{"formula": "RhPd2Al3", "sg": "No. 123", "xc": "r2SCAN", "volume-normalised absorption cross-section of a small spherical particle in water over 400–700 nm [μm²/μm³]": 29, "volume-normalised absorption cross-section of a small spherical particle in water over 700–1350 nm [μm²/μm³]": 5.1}
{"formula": "Ti6P2O", "sg": "No. 12", "xc": "r2SCAN", "volume-normalised absorption cross-section of a small spherical particle in water over 400–700 nm [μm²/μm³]": 15, "volume-normalised absorption cross-section of a small spherical particle in water over 700–1350 nm [μm²/μm³]": 4.9}
{"formula": "anti-ThCr2Si2-type Ce2BiO2", "xc": "r2SCAN", "volume-normalised absorption cross-section of a small spherical particle in water over 400–700 nm [μm²/μm³]": 18, "volume-normalised absorption cross-section of a small spherical particle in water over 700–1350 nm [μm²/μm³]": 13}
{"formula": "AgGa4Sn", "sg": "No. 12", "xc": "r2SCAN", "volume-normalised absorption cross-section of a small spherical particle in water over 400–700 nm [μm²/μm³]": 6.8, "volume-normalised absorption cross-section of a small spherical particle in water over 700–1350 nm [μm²/μm³]": 1.9}
{"formula": "Co3Pd", "sg": "No. 139", "xc": "r2SCAN", "volume-normalised absorption cross-section of a small spherical particle in water over 400–700 nm [μm²/μm³]": 13, "volume-normalised absorption cross-section of a small spherical particle in water over 700–1350 nm [μm²/μm³]": 3.9}
{"formula": "Ti2Mo", "sg": "No. 12", "xc": "r2SCAN", "volume-normalised absorption cross-section of a small spherical particle in water over 400–700 nm [μm²/μm³]": 11, "volume-normalised absorption cross-section of a small spherical particle in water over 700–1350 nm [μm²/μm³]": 4.3}
{"formula": "LaYRuCu", "sg": "No. 216", "xc": "r2SCAN", "volume-normalised absorption cross-section of a small spherical particle in water over 400–700 nm [μm²/μm³]": 16, "volume-normalised absorption cross-section of a small spherical particle in water over 700–1350 nm [μm²/μm³]": 5.8}
{"formula": "BaSrAuGeSi2", "sg": "No. 69", "xc": "r2SCAN", "volume-normalised absorption cross-section of a small spherical particle in water over 400–700 nm [μm²/μm³]": 12, "volume-normalised absorption cross-section of a small spherical particle in water over 700–1350 nm [μm²/μm³]": 5.7}
{"formula": "La3MgRh", "sg": "No. 12", "xc": "r2SCAN", "volume-normalised absorption cross-section of a small spherical particle in water over 400–700 nm [μm²/μm³]": 19, "volume-normalised absorption cross-section of a small spherical particle in water over 700–1350 nm [μm²/μm³]": 4.6}
{"formula": "Hf3RhC", "sg": "No. 63", "xc": "r2SCAN", "volume-normalised absorption cross-section of a small spherical particle in water over 400–700 nm [μm²/μm³]": 17, "volume-normalised absorption cross-section of a small spherical particle in water over 700–1350 nm [μm²/μm³]": 4.8}
{"formula": "Ti3SiC", "sg": "No. 62", "xc": "r2SCAN", "volume-normalised absorption cross-section of a small spherical particle in water over 400–700 nm [μm²/μm³]": 13, "volume-normalised absorption cross-section of a small spherical particle in water over 700–1350 nm [μm²/μm³]": 6.7}
{"formula": "La3Pd2PtSn3", "sg": "No. 189", "xc": "r2SCAN", "volume-normalised absorption cross-section of a small spherical particle in water over 400–700 nm [μm²/μm³]": 13, "volume-normalised absorption cross-section of a small spherical particle in water over 700–1350 nm [μm²/μm³]": 3.4}
{"formula": "Y2RhIr4B4", "sg": "No. 69", "xc": "r2SCAN", "volume-normalised absorption cross-section of a small spherical particle in water over 400–700 nm [μm²/μm³]": 15, "volume-normalised absorption cross-section of a small spherical particle in water over 700–1350 nm [μm²/μm³]": 4.2}
{"formula": "Sc5GaGe2", "sg": "No. 140", "xc": "r2SCAN", "volume-normalised absorption cross-section of a small spherical particle in water over 400–700 nm [μm²/μm³]": 19, "volume-normalised absorption cross-section of a small spherical particle in water over 700–1350 nm [μm²/μm³]": 6.1}
{"formula": "NiAu2Zn5", "sg": "No. 139", "xc": "r2SCAN", "volume-normalised absorption cross-section of a small spherical particle in water over 400–700 nm [μm²/μm³]": 16, "volume-normalised absorption cross-section of a small spherical particle in water over 700–1350 nm [μm²/μm³]": 3.5}
{"formula": "Ca5PtAu4", "sg": "No. 123", "xc": "r2SCAN", "volume-normalised absorption cross-section of a small spherical particle in water over 400–700 nm [μm²/μm³]": 36, "volume-normalised absorption cross-section of a small spherical particle in water over 700–1350 nm [μm²/μm³]": 7.4}
{"formula": "MnFe4SiB2", "sg": "I4/mcm", "xc": "r2SCAN", "volume-normalised absorption cross-section of a small spherical particle in water over 400–700 nm [μm²/μm³]": 17, "volume-normalised absorption cross-section of a small spherical particle in water over 700–1350 nm [μm²/μm³]": 5.1}
{"formula": "Zr2Ir3Si5", "sg": "No. 72", "xc": "r2SCAN", "volume-normalised absorption cross-section of a small spherical particle in water over 400–700 nm [μm²/μm³]": 9.9, "volume-normalised absorption cross-section of a small spherical particle in water over 700–1350 nm [μm²/μm³]": 4.3}
{"formula": "Ba2Au3AlGe4", "sg": "No. 115", "xc": "r2SCAN", "volume-normalised absorption cross-section of a small spherical particle in water over 400–700 nm [μm²/μm³]": 16, "volume-normalised absorption cross-section of a small spherical particle in water over 700–1350 nm [μm²/μm³]": 7.5}
{"formula": "TaNbIr2", "sg": "P4/mmm", "xc": "r2SCAN", "volume-normalised absorption cross-section of a small spherical particle in water over 400–700 nm [μm²/μm³]": 8.1, "volume-normalised absorption cross-section of a small spherical particle in water over 700–1350 nm [μm²/μm³]": 7.8}
{"formula": "Hf4CP2N", "sg": "P-3m1", "xc": "r2SCAN", "volume-normalised absorption cross-section of a small spherical particle in water over 400–700 nm [μm²/μm³]": 16, "volume-normalised absorption cross-section of a small spherical particle in water over 700–1350 nm [μm²/μm³]": 5.1}
{"formula": "Ta2W4Mo", "sg": "No. 166", "xc": "r2SCAN", "volume-normalised absorption cross-section of a small spherical particle in water over 400–700 nm [μm²/μm³]": 11, "volume-normalised absorption cross-section of a small spherical particle in water over 700–1350 nm [μm²/μm³]": 4.1}
{"formula": "NiRh4Pt4", "sg": "No. 139", "xc": "r2SCAN", "volume-normalised absorption cross-section of a small spherical particle in water over 400–700 nm [μm²/μm³]": 9.2, "volume-normalised absorption cross-section of a small spherical particle in water over 700–1350 nm [μm²/μm³]": 1.9}
{"formula": "Cu2In2Sn", "sg": "No. 15", "xc": "r2SCAN", "volume-normalised absorption cross-section of a small spherical particle in water over 400–700 nm [μm²/μm³]": 8.6, "volume-normalised absorption cross-section of a small spherical particle in water over 700–1350 nm [μm²/μm³]": 2.2}
{"formula": "Sr2Au4Zn3Sn", "sg": "No. 115", "xc": "r2SCAN", "volume-normalised absorption cross-section of a small spherical particle in water over 400–700 nm [μm²/μm³]": 21, "volume-normalised absorption cross-section of a small spherical particle in water over 700–1350 nm [μm²/μm³]": 3.8}
{"formula": "ordered Zr0.5Ti0.5Ni2", "sg": "No. 216", "xc": "r2SCAN", "volume-normalised absorption cross-section of a small spherical particle in water over 400–700 nm [μm²/μm³]": 14, "volume-normalised absorption cross-section of a small spherical particle in water over 700–1350 nm [μm²/μm³]": 2.7}
{"formula": "RhPd2Cu5", "sg": "No. 139", "xc": "r2SCAN", "volume-normalised absorption cross-section of a small spherical particle in water over 400–700 nm [μm²/μm³]": 17, "volume-normalised absorption cross-section of a small spherical particle in water over 700–1350 nm [μm²/μm³]": 4.3}
{"formula": "Au4Ga3Sb3", "sg": "No. 156", "xc": "r2SCAN", "volume-normalised absorption cross-section of a small spherical particle in water over 400–700 nm [μm²/μm³]": 12, "volume-normalised absorption cross-section of a small spherical particle in water over 700–1350 nm [μm²/μm³]": 2.8}
{"formula": "MgGa6Al5", "sg": "C2/m", "xc": "r2SCAN", "volume-normalised absorption cross-section of a small spherical particle in water over 400–700 nm [μm²/μm³]": 2.2, "volume-normalised absorption cross-section of a small spherical particle in water over 700–1350 nm [μm²/μm³]": 0.64}
{"formula": "K2Sc2Bi2S", "sg": "No. 139", "xc": "r²SCAN+rVV10", "volume-normalised absorption cross-section of a small spherical particle in water over 400–700 nm [μm²/μm³]": 14, "volume-normalised absorption cross-section of a small spherical particle in water over 700–1350 nm [μm²/μm³]": 4.2}
{"formula": "Ni7AlSi2", "sg": "No. 139", "xc": "r2SCAN", "volume-normalised absorption cross-section of a small spherical particle in water over 400–700 nm [μm²/μm³]": 21, "volume-normalised absorption cross-section of a small spherical particle in water over 700–1350 nm [μm²/μm³]": 3.8}
{"formula": "LaIrGeP", "sg": "P4/nmm", "xc": "r2SCAN", "volume-normalised absorption cross-section of a small spherical particle in water over 400–700 nm [μm²/μm³]": 9.6, "volume-normalised absorption cross-section of a small spherical particle in water over 700–1350 nm [μm²/μm³]": 3.8}